Simulation summary

Crystal	Symmetry	Theory	Result
Mg6Ni2Rh	Immm	DFT (r2SCAN)	⟨V$_{Bader}$⟩(Mg) 7.2 Å³; ⟨V$_{Bader}$⟩(Ni) 31.3 Å³; ⟨V$_{Bader}$⟩(Rh) 46.3 Å³
hexagonal NbVIr$_6$	P$\bar{6}$m2	DFT (r2SCAN)	Im ε$_{inter}$ at ħω = 0.5 eV 34; Im ε$_{inter}$ at ħω = 0.75 eV 31; Im ε$_{inter}$ at ħω = 1 eV 34; Im ε$_{inter}$ at ħω = 1.25 eV 29; Im ε$_{inter}$ at ħω = 1.5 eV 39; Im ε$_{inter}$ at ħω = 2 eV 44
orthorhombic Mg$_3$IrCu	Cmcm	DFT (r2SCAN)	worst-axis resistivity scaling figure of merit ρ$_0$ × λ 18.9 ×10⁻¹⁶ Ω m²
NaAgTcF6	P-31c	DFT (r2SCAN)	conduction-band density-of-states effective mass 15 m_0; effective DOS N$_c$ (T = 300 K) 1.4e+21 per cm³; energy separation to the next conduction band of the same spin 0.00 eV; effective mass of holes 16 m_0; hole density-of-states effective mass 15 m_0; effective density of states at the valence band edge at 300 K 1.5e+21 per cm³